Computed values

RuSe2 in C2/m
functional: r2SCAN+D3(BJ)
lattice constant a: 12.62 Å
lattice constant b: 3.583 Å
lattice constant c: 5.748 Å
density: 7.099 g/cm³
mean distance to the nearest neighbour: 2.404 Å
β of the conventional cell: 111.2 °
experiment: RuSe2 (pyrite, Pa-3): density 8.25 g/cm³